Task: estimate the binary-encounter-Bethe (BEB) theory on G0W0 levels//ωB97X-D3(BJ) result for gaseous WCl5(PMe3) (name: pentachloro(trimethylphosphine)tungsten) (remark: not checked against measurements).
Answer: total electron-impact ionization cross section at 10 eV 0.183 Å², total electron-impact ionization cross section at 12 eV 1.50 Å², total electron-impact ionization cross section at 15 eV 6.00 Å², total electron-impact ionization cross section at 20 eV 14.9 Å², total electron-impact ionization cross section at 30 eV 26.5 Å² and total electron-impact ionization cross section at 50 eV 35.1 Å²

Q: What does binary-encounter-Bethe (BEB) theory on Hartree-Fock orbitals with an ωB97M-V threshold give for gaseous Ti(OMe)4(OMe2) (name: (dimethyl ether)tetramethoxotitanium) (remark: not checked against measurements)?
A: The total electron-impact ionization cross section at 10 eV is 0.0751 Å², the total electron-impact ionization cross section at 12 eV is 0.397 Å², the total electron-impact ionization cross section at 15 eV is 2.28 Å², the total electron-impact ionization cross section at 20 eV is 7.39 Å², the total electron-impact ionization cross section at 30 eV is 16.2 Å² and the total electron-impact ionization cross section at 50 eV is 24.5 Å².

Q: What does binary-encounter-Bethe (BEB) theory on G0W0 levels//ωB97X-D3(BJ) give for gaseous GaMe2(tBu) (name: (tert-butyl)dimethylgallium) (remark: not checked against measurements)?
A: The total electron-impact ionization cross section at 10 eV is 0.245 Å², the total electron-impact ionization cross section at 12 eV is 0.895 Å², the total electron-impact ionization cross section at 15 eV is 3.06 Å², the total electron-impact ionization cross section at 20 eV is 8.19 Å², the total electron-impact ionization cross section at 30 eV is 15.3 Å² and the total electron-impact ionization cross section at 50 eV is 20.9 Å².

Q: What does binary-encounter-Bethe (BEB) theory on G0W0 levels//ωB97X-D3(BJ) give for gaseous MoOCl(OMe) (name: chloro(methoxo)oxomolybdenum) (remark: not checked against measurements)?
A: The total electron-impact ionization cross section at 10 eV is 0.129 Å², the total electron-impact ionization cross section at 12 eV is 0.498 Å², the total electron-impact ionization cross section at 15 eV is 2.13 Å², the total electron-impact ionization cross section at 20 eV is 5.29 Å², the total electron-impact ionization cross section at 30 eV is 9.73 Å² and the total electron-impact ionization cross section at 50 eV is 13.5 Å².

Q: What does binary-encounter-Bethe (BEB) theory on G0W0 levels//ωB97X-D3(BJ) give for gaseous BH2(NEt2) (name: (diethylamino)borane) (remark: not checked against measurements)?
A: The total electron-impact ionization cross section at 10 eV is 0.0429 Å², the total electron-impact ionization cross section at 12 eV is 0.334 Å², the total electron-impact ionization cross section at 15 eV is 1.76 Å², the total electron-impact ionization cross section at 20 eV is 5.51 Å², the total electron-impact ionization cross section at 30 eV is 11.1 Å² and the total electron-impact ionization cross section at 50 eV is 15.6 Å².

Task: estimate the binary-encounter-Bethe (BEB) theory on G0W0 levels//ωB97X-D3(BJ) result for gaseous HfCl3(NC4H8) (name: trichloro(pyrrolidino)hafnium) (remark: not checked against measurements).
Answer: total electron-impact ionization cross section at 10 eV 0.0904 Å², total electron-impact ionization cross section at 12 eV 0.445 Å², total electron-impact ionization cross section at 15 eV 3.78 Å², total electron-impact ionization cross section at 20 eV 10.2 Å², total electron-impact ionization cross section at 30 eV 19.0 Å² and total electron-impact ionization cross section at 50 eV 25.9 Å²

Task: estimate the binary-encounter-Bethe (BEB) theory on G0W0 levels//ωB97X-D3(BJ) result for gaseous SnClBr2 (name: dibromochlorotin) (remark: not checked against measurements).
Answer: total electron-impact ionization cross section at 10 eV 0.0588 Å², total electron-impact ionization cross section at 12 eV 0.669 Å², total electron-impact ionization cross section at 15 eV 3.43 Å², total electron-impact ionization cross section at 20 eV 7.62 Å², total electron-impact ionization cross section at 30 eV 12.6 Å² and total electron-impact ionization cross section at 50 eV 15.7 Å²

Q: What does binary-encounter-Bethe (BEB) theory on G0W0 levels//ωB97X-D3(BJ) give for gaseous SiClBr (name: bromochlorosilylene) (remark: not checked against measurements)?
A: The total electron-impact ionization cross section at 10 eV is 0.0165 Å², the total electron-impact ionization cross section at 12 eV is 0.592 Å², the total electron-impact ionization cross section at 15 eV is 2.36 Å², the total electron-impact ionization cross section at 20 eV is 5.28 Å², the total electron-impact ionization cross section at 30 eV is 8.78 Å² and the total electron-impact ionization cross section at 50 eV is 11.0 Å².

Q: What does binary-encounter-Bethe (BEB) theory on G0W0 levels//ωB97X-D3(BJ) give for gaseous SeCl(NiPr2) (name: chloro(diisopropylamido)selenium) (remark: not checked against measurements)?
A: The total electron-impact ionization cross section at 10 eV is 0.452 Å², the total electron-impact ionization cross section at 12 eV is 1.38 Å², the total electron-impact ionization cross section at 15 eV is 4.37 Å², the total electron-impact ionization cross section at 20 eV is 10.7 Å², the total electron-impact ionization cross section at 30 eV is 19.7 Å² and the total electron-impact ionization cross section at 50 eV is 26.6 Å².

Q: What does binary-encounter-Bethe (BEB) theory on G0W0 levels//ωB97X-D3(BJ) give for gaseous SnMe2F (name: fluorodimethyltin) (remark: not checked against measurements)?
A: The total electron-impact ionization cross section at 10 eV is 0.211 Å², the total electron-impact ionization cross section at 12 eV is 0.625 Å², the total electron-impact ionization cross section at 15 eV is 1.60 Å², the total electron-impact ionization cross section at 20 eV is 4.28 Å², the total electron-impact ionization cross section at 30 eV is 7.97 Å² and the total electron-impact ionization cross section at 50 eV is 10.9 Å².

Task: estimate the binary-encounter-Bethe (BEB) theory on G0W0 levels//ωB97X-D3(BJ) result for gaseous TaF2Cl2 (name: dichlorodifluorotantalum) (remark: not checked against measurements).
Answer: total electron-impact ionization cross section at 10 eV 0.162 Å², total electron-impact ionization cross section at 12 eV 0.332 Å², total electron-impact ionization cross section at 15 eV 1.41 Å², total electron-impact ionization cross section at 20 eV 4.30 Å², total electron-impact ionization cross section at 30 eV 8.46 Å² and total electron-impact ionization cross section at 50 eV 12.0 Å²

Task: estimate the binary-encounter-Bethe (BEB) theory on G0W0 levels//ωB97X-D3(BJ) result for gaseous WCl5(NMe3) (name: pentachloro(trimethylamine)tungsten) (remark: not checked against measurements).
Answer: total electron-impact ionization cross section at 10 eV 0.154 Å², total electron-impact ionization cross section at 12 eV 1.19 Å², total electron-impact ionization cross section at 15 eV 5.23 Å², total electron-impact ionization cross section at 20 eV 13.4 Å², total electron-impact ionization cross section at 30 eV 24.3 Å² and total electron-impact ionization cross section at 50 eV 32.8 Å²

Task: estimate the binary-encounter-Bethe (BEB) theory on G0W0 levels//ωB97X-D3(BJ) result for gaseous RuCl4 (name: ruthenium tetrachloride) (remark: not checked against measurements; a ground state's spin is unsure).
Answer: total electron-impact ionization cross section at 10 eV 0.0102 Å², total electron-impact ionization cross section at 12 eV 0.415 Å², total electron-impact ionization cross section at 15 eV 2.61 Å², total electron-impact ionization cross section at 20 eV 7.27 Å², total electron-impact ionization cross section at 30 eV 13.2 Å² and total electron-impact ionization cross section at 50 eV 17.9 Å²